Calculated properties

formula & system & theory & remark & result \\
\hline
gaseous TiCpMe3 & name: (cyclopentadienyl)trimethyltitanium & PBE0-D3(BJ)//ωB97X-D3(BJ) & not checked against measurements & vertical ionization energy 8.77 eV; adiabatic ionization energy (the cation is rearranged) 6.21 eV; vertical electron affinity 0.14 eV; adiabatic electron affinity 0.65 eV; anion vertical detachment energy 0.97 eV \\
CHNH(ads) → CH(ads) + NH(ads) on Mo$_3$Si(110) with Si termination & - & r²SCAN+rVV10//rev-vdW-DF2 & not checked against measurements & reaction energy (each species adsorbed separately) -0.30 eV \\